First-principles data

Crystal; Symmetry; Functional; Volume [Å³ per atom]
Tl2Hf2N; P-3m1; DFT (r2SCAN); 19.1
Mg3ZnS4; P-43m; DFT (r2SCAN); 21.9
Ti3S4; P-3m1; r²SCAN+rVV10; 17.0
Ti7AcBaRb31O32; P1; r²SCANh; 21.9